First-principles data

RPBE on r²SCAN geometries gives one impact of a neutral 5 eV H atom on Si(100)-(2×1), with one Br on each dimer atom (incident along the normal, on a line that passes 0.93 Å from Br 2.1 Å above the top and 0.70 Å from Si at the top, slab at 0 K, at the moment of the greatest force on the projectile) (remark: not checked against measurements; one trajectory, not a mean) an E_pot − E_pot(slab at rest, projectile at ∞) of 4.45 eV.
r²SCAN on HSE06 geometries predicts that the complex formed by a Ca substitutional on Hf and a Nb substitutional on Hf in baddeleyite-type hafnium(IV) oxide (charge 0, spin 1/2, about C1 symmetry, nucleus: Nb with 7 O at 1.86 to 2.32 Å, part of the defect, 3.73 Å from the atom with the most spin) (remark: transition-metal guests' couplings missed their lab check; this charge is never the stable one; in a test radical the isotropic part was over 25% off the all-electron value) has a ⁹³Nb Fermi contact hyperfine coupling a_iso of -1.63 MHz and an anisotropic hyperfine constant b of ⁹³Nb (A∥ = a + 2b) of -0.26 MHz.
DD-PBE0 on HSE06 geometries predicts that the complex formed by an Al substitutional on Mg and the H interstitial in rock-salt magnesium monoxide (charge +1, spin 1/2, about Cs symmetry, nucleus: O with 1 H at 1.97 Å and 6 Mg at 2.06 to 2.18 Å, 1.97 Å from the atom with the most spin) (remark: this charge is never the stable one) has an a_iso(¹⁷O) of -70.8 MHz, a ¹⁷O dipolar hyperfine coupling T (A∥ = a_iso + 2T) of -16.5 MHz, an oxygen-17 quadrupole coupling constant (QCC) of -0.31 MHz and a Voronoi spin population of the atom of 0.095 electrons.
hybrid DFT (HSE06) gives the complex formed by an Ag substitutional on Zn and a Mg substitutional on Zn in wurtzite zinc monoxide in P63mc (charge +1, spin 1, about C1 symmetry, nucleus: O with 3 Zn at 2.02 to 2.03 Å and 1 Ag at 2.13 Å, 2.13 Å from the atom with the most spin, mean of 2 alike) a principal component of A(¹⁷O) with the smallest absolute value of 4.38 MHz, a principal component of A(¹⁷O) with the second-largest magnitude of 7.42 MHz, an oxygen-17 hyperfine interaction tensor eigenvalue farthest from zero of -90.3 MHz and a core-polarization contribution to the ¹⁷O isotropic hyperfine coupling constant of 28.9 MHz.
DFT-PBEsol predicts that monoclinic (P21/c) Hf0.25Zr0.75O2 with Ga on 12.5% of the cation sites and compensating vacancies on 3.12% of the O sites (stress-free, one quasi-random Zr21Hf7Ga4O62 cell) (remark: not checked against measurements) has a mean optical dielectric constant of 5.06.
optB86b-vdW on r²SCAN geometries gives the Co interstitial in hexagonal NbSi2 (niobium disilicide) in P6222 (remark: not checked against measurements) a heat of solution of Co from bulk cobalt of 0.92 eV.
DFT (r2SCAN) gives an O atom (bonded to 1 Ga and 3 Zn; 3.43 Å from the defect) at interstitial H (charge -1; as a hydroxyl; nearest metals Ga at 2.3 Å, Zn at 2.3 Å, Zn at 2.6 Å, Zn at 2.7 Å and Zn at 2.8 Å) in amorphous In-Ga-Zn oxide (In:Ga:Zn = 1:3:6) (remark: not checked against measurements; a learned potential made the glass; metals trap two of the electrons, and in HSE06 such forms are almost never as stable as charge +1; without the cell's charged background, about 0.2 eV higher per unit of positive charge; with the core hole its sign may differ) an initial-state O 1s core-level shift (CLS) from the mean O binding energy in the defect-free film of 0.60 eV and an O 1s BE shift (initial state only, same atom, defective minus pristine) of -0.08 eV.
rev-vdW-DF2 with HSE06 band edges predicts that the Al interstitial in cubic cadmium(II) telluride (using elemental reference phases for the atomic chemical potentials) (remark: a lower state may be missing; the guest may have taken a host atom's site; not checked against measurements) has a formation energy with the Fermi level at midgap of 1.43 eV and an equilibrium charge state for a mid-gap Fermi level of 1 e.
DFT (r2SCAN) gives an Ir substitutional on Mg in magnesium aluminium oxide spinel in Fd-3m a Bader charge of the Ir atom in charge state +3 of 1.89 e, a Bader charge of the Ir atom in charge state +2 of 1.64 e, a Bader charge of the Ir atom in charge state +1 of 1.35 e, a Bader charge of the Ir atom in charge state 0 of 0.99 e, a Bader charge of the Ir atom in charge state -2 of -0.28 e and a Bader charge of the Ir atom in charge state -3 of -0.89 e.
rev-vdW-DF2 gives MoCl5 adsorbed on Si-terminated tetragonal MoSi2(112) precovered with 5.6 I per nm² (1.24 nm² cell) (remark: the surface itself rearranges; the layer rearranges into a higher form than its reference, and a lower one may exist; the search may have missed a lower arrangement of the layer) a closest Cl(ads)–Si(surf) contact of 2.21 Å and a longest molybdenum-chlorine bond length in the adsorbate of 2.61 Å.
optB88-vdW on rev-vdW-DF2 geometries predicts that an ordered monolayer of the phosphonic acid C11H26NO3P (R-PO(OH)2 → RPO3H* + ½ H2, R = 11-aminoundecyl) on clean Mo(110) (4.77 × 10¹⁴ molecules/cm², 1 per cell) (remark: not checked against measurements) has a ΔE_rxn per molecule (vs uncoated surface + gas, negative if favourable) of -4.30 eV.
DFT (r2SCAN) gives a Re substitutional on Ti in orthorhombic TiSi (titanium monosilicide) in Pnma (remark: not checked against measurements) a solution energy of Re relative to bulk Re and bulk Ti of 1.80 eV.
transition-state theory on rev-vdW-DF2//r²SCAN+rVV10 predicts that the etch step (*Ge)GeHCl2 → *GeCl + GeHCl(g) (GeHCl leaving) on Ge(111), with one H on each top Ge atom (1.25 nm² cell) (remark: r2SCAN+rVV10 missed its lab check on barriers; a lower path may exist; the products lie above the transition state; the saddle may be that of another motion) has a log₁₀ k at 25 °C (barrier crossing, k in s⁻¹) of -4.8, a log₁₀ k at 250 °C (barrier crossing, k in s⁻¹) of 3.2 and a log₁₀ k at 600 °C (barrier crossing, k in s⁻¹) of 7.5.
RPBE//rev-vdW-DF2 gives BH3(ads) → BH2(ads) + H(ads) on Ir(211) with 1.6 nm⁻² of preadsorbed hexafluoroacetylacetonate (1.82 nm² cell, hfac: hexafluoroacetylacetonate) (remark: an adsorbed state may be short-lived; no saddle, as the path falls straight to the products; a reactant or product has no intact minimum; further bonds break past the saddle) an energy of the highest point on the proposed reaction path with respect to the isolated adsorbed products of 0.29 eV.
transition-state theory with Eckart tunneling on PW6B95-D3(BJ)//ωB97X-D3(BJ) predicts that the gas-phase protolysis RuCp2 + CH3C(O)OH → Ru(CH3C(O)O)Cp + CpH (remark: the same calculation in ωB97M-V missed its lab check on rates) has a log10(k_∞/cm³ molecule⁻¹ s⁻¹) at 100 °C of -41.5, a log10(k_∞/cm³ molecule⁻¹ s⁻¹) at 200 °C of -35.7, a log10(k_∞/cm³ molecule⁻¹ s⁻¹) at 300 °C of -31.9 and a log10(k_∞/cm³ molecule⁻¹ s⁻¹) at 400 °C of -29.2.
DFT (r2SCAN) predicts that an Al-on-N antisite in wurtzite aluminium nitride (N↑ − N↓ equivalent to 2 μB at q = 0 and 1 μB at q = -1) has a generalized coordinate change ΔQ, charge states 0/-1 of 1.55 amu^½ Å and a max. atomic displacement, 0/-1 of 0.12 Å.
rev-vdW-DF2 predicts that the band of the rock of CH3 bonded to N (mixed with the antisymmetric deformation of CH3 bonded to N; the highest in wavenumber of 3 such; one mode per cell) at the reacting site before the step O-H* + (O)2Hf(C5H5)(NMe2)* → (O)3Hf(C5H5)* + HNMe2 (earlier: HfCp(NMe2)3 binds at O-H and loses NMe2 as HNMe2, then the grafted group loses NMe2 as HNMe2 to another O-H) on amorphous SiO2 with 4.1 OH/nm² (simulation cell of 1.5 nm²) (remark: such values missed their lab check in r2SCAN+rVV10; one small patch, and a learned potential made the glass) has an ω_harm of 1239 1/cm.
TASK predicts that near-interface C dangling bond (Si3 backbonds) + NH2, SiO2 on polar 4H-SiC (distance from interface 2 1.0 Å, within 4H-SiC, (000-1) C-face in contact with SiO2) (remark: one site in one model; one charge is only metastable; a lower structure may be missing; the defect moves or rebonds away from this site; its depth differs with its charge; the same calculation in HSE06 missed its lab check) has an ε(+2/+1) − E_VBM, 4H-SiC of -0.74 eV.
DFT (r2SCAN) gives cleavage through a sheet of interstitial H in the (10-10) plane of hexagonal Si3N4 (trisilicon tetranitride) in P63/m (β-Si3N4 type, H coverage of the cleavage plane 9.06 atoms/nm² (2 per primitive 1×1 cell), neutral supercell, cleavage between atomic layers 1.24 Å apart, Si termination on both faces) (remark: not checked against measurements; may depend on the slab's thickness) a change in relaxed work of separation per H atom (bulk-to-surface segregation energy, negative if embrittling) of -1.77 eV, a relative change in relaxed cleavage energy compared with the pristine crystal of -52.2 % and a relaxed W_sep (total for the two surfaces) of 2.35 J/m2.
DFT (r2SCAN) gives an In atom (neighbours O at 2.06, 2.07, 2.13, 2.25, 2.28 and 2.31 Å; nearest metal Ga at 3.01 Å; 6.8 Å from the defect) at an O vacancy holding one H (charge 0; as H on metal; the missing O was bonded to 3 In; nearest metals In at 2.2 Å, In at 2.3 Å, In at 2.4 Å, Zn at 3.2 Å and In at 3.7 Å) in amorphous InGaZnO4 of low density (4.75 g/cm³) (remark: not checked against measurements; a learned potential made the glass; it may ionize in a larger cell; this method's Ga and In couplings were 30 to 70% too small in two measured radicals; the isotropic part lacks core polarization; this form is never the stable one in HSE06) an isotropic ¹¹⁵In HFCC of 110 MHz, a smallest-magnitude principal value of the ¹¹⁵In hyperfine tensor of 109 MHz, an A_mid(¹¹⁵In) (hyperfine principal value of intermediate magnitude) of 109 MHz and a principal ¹¹⁵In hyperfine coupling constant of greatest magnitude of 112 MHz.
PBEsol on HSE06 geometries gives a Ga substitutional on Ge in rutile germanium(IV) oxide (charge 0, spin 1/2, about Cs symmetry, nucleus: O with 2 Ge at 1.84 to 1.86 Å and 1 Ga at 1.95 Å, 2.75 Å from the atom with the most spin, mean of 2 alike) an a_iso(¹⁷O) of -1.24 MHz, a ¹⁷O dipolar hyperfine coupling T (A∥ = a_iso + 2T) of -4.95 MHz, an oxygen-17 quadrupole coupling constant (QCC) of 6.73 MHz and a Voronoi spin population of the atom of 0.029 electrons.
PBEsol ΔSCF on r²SCAN+rVV10 geometries predicts that an O atom (bonded to C, and to W of the surface) of intact adsorbed benzaldehyde on clean W(110) (coverage = 0.88/nm2) (remark: not checked against measurements) has a core-level O 1s binding-energy shift (relative to O bonded to C in gaseous benzaldehyde, after adding the adsorbate-free surface's work function) of -1.36 eV.
RPBE predicts that Mn diffusion along the (11-24)[1-100] symmetric tilt grain boundary in hcp Ru (remark: the same calculation in r2SCAN missed its lab check) has a Q = E_f + E_m along [1-100] (E_f = 0 if no defect must form) of 2.42 eV, a Q = E_f + E_m along [22-4-3] (E_f = 0 if no defect must form) of 2.03 eV, a change in diffusion activation energy from bulk to boundary (direction of lowest activation energy) of -2.60 eV and an activation enthalpy of s·δ·D_gb relative to volume diffusion, lowest-energy direction of -2.80 eV.
HSE06 on r²SCAN+rVV10 geometries gives (B, La) co-doped layered hexagonal AlN with 4.17% B and 4.17% La on the cation sites, layers held flat (0 GPa, Al44B2La2N48 quasirandom supercell, single configuration) (remark: not checked against measurements) a total energy difference with respect to the wurtzite phase of 296.6 meV per formula unit.